Calculated properties

[DFT-r2SCAN] BaCu2S2 in I4/mmm: density = 5.72 g/cm³, energy above competing phases = 12 meV/atom, cohesive energy = 4.25 eV/atom
[r2SCAN+D4] C6H3N2Cl in P1: density = 1.55 g/cm³, energy above competing phases = 520 meV/atom
[r2SCAN+U+rVV10] RaMnO4B in No. 62: density = 6.43 g/cm³, energy above competing phases = -22 meV/atom
[DFT-r2SCAN] Pt4Ti3Sb4 in No. 215: density = 9.95 g/cm³, energy above competing phases = 38 meV/atom, cohesive energy = 5.11 eV/atom
[r2SCAN+rVV10] Y4CI5 in C2/m: density = 5.48 g/cm³, energy above competing phases = -15 meV/atom, cohesive energy = 4.56 eV/atom, states at Fermi level = 0.44 per eV per atom
[DFT-PBE] MgI2 in No. 164: density = 3.84 g/cm³, energy above competing phases = -526 meV/atom, cohesive energy = 2.44 eV/atom [expt.: density 4.43 g/cm³ (hexagonal), cohesive energy 180 kcal/mol]
[DFT-r2SCAN] KFeS2 in I-42d: density = 2.60 g/cm³, energy above competing phases = 58 meV/atom, cohesive energy = 3.84 eV/atom [expt.: KFeS2 (C2/c): density 2.563 g/cm³]
[DFT-r2SCAN] double perovskite OsZnBa2O6: density = 7.85 g/cm³, energy above competing phases = -24 meV/atom, cohesive energy = 5.22 eV/atom, states at Fermi level = 0.54 per eV per atom
[DFT-r2SCAN] Ruddlesden–Popper Co2Sr3O5Cl2: density = 4.82 g/cm³, energy above competing phases = 51 meV/atom, cohesive energy = 4.92 eV/atom
[DFT-PBE] Pb3O5Te in No. 36: density = 7.19 g/cm³, energy above competing phases = -9 meV/atom, cohesive energy = 4.09 eV/atom [expt.: Pb3O5Te (cubic): density 6.65 g/cm³ (powder, calculated from X-ray cell)]
[DFT-r2SCAN] RhCaF7 in No. 2: density = 3.75 g/cm³, energy above competing phases = 3 meV/atom, cohesive energy = 3.97 eV/atom
[r2SCAN+U] Co3O5B in No. 10: density = 5.37 g/cm³, energy above competing phases = 29 meV/atom
[DFT-r2SCAN] monoclinic CuF2 in P21/c: density = 4.90 g/cm³, energy above competing phases = -210 meV/atom, cohesive energy = 3.72 eV/atom [expt.: density 4.85 g/cm³, cohesive energy 3.55 eV per atom (heats of formation)]
[DFT-r2SCAN] Li5CN3 in No. 155: density = 1.90 g/cm³, energy above competing phases = 149 meV/atom, cohesive energy = 3.79 eV/atom
[r2SCAN+rVV10] cubic BiLi3 in No. 225: density = 5.13 g/cm³, energy above competing phases = -73 meV/atom, cohesive energy = 2.47 eV/atom [expt.: density 5.03 g/cm³ (cubic, X-ray)]
[r2SCAN+U+rVV10] TlMnO4H3 in No. 2: density = 6.00 g/cm³